Simulation summary

## polar orthorhombic (Pca21) Hf0.5Zr0.5O2 with Mg on 3.12% of the cation sites and compensating vacancies on 1.56% of the O sites, (111) film at -2% biaxial strain, one quasi-random Zr16Hf15MgO63 cell, single domain, axis 1 the long one and 3 along the polarization as counted from fluorite
r2SCAN results
remark: not checked against measurements
piezoelectric constant e33: -1.58 C/m²
piezoelectric constant e31: -1.26 C/m²
piezoelectric constant e32: -1.65 C/m²
piezoelectric constant e15: -0.20 C/m²
piezoelectric constant e24: 0.72 C/m²